We ran r²SCAN on a Zn atom (neighbours O at 1.90, 1.92 and 2.04 Å; H at 1.76 Å; nearest metal In at 3.03 Å; 1.71 Å from the defect) at an O vacancy holding one H (charge +1; as H on metal; the missing O was bonded to 2 In and 2 Zn; nearest metals Zn at 1.7 Å, Zn at 1.8 Å, In at 2.5 Å, In at 2.7 Å and Zn at 3.6 Å) in non-crystalline In–Ga–Zn oxide with [In]:[Ga]:[Zn] = 3:1:1 (remark: such values missed their lab check; a learned potential made the glass) and found that its ⁶⁷Zn quadrupole coupling C_Q (eQV_zz/h) is -22.6 MHz and its EFG asymmetry parameter η is 0.78.